Computed values

According to r2SCAN on HSE06 geometries, the S–Fe complex (S_N–Fe_Ga) in wurtzite gallium nitride (No. 186) (0 charge state, spin-2, near-Cs symmetry) has a total net spin on iron atoms of 3.47 electrons, a total net spin on gallium atoms of 0.09 electrons, a total net spin on nitrogen atoms of 0.38 electrons and a total net spin on sulfur atoms of 0.07 electrons.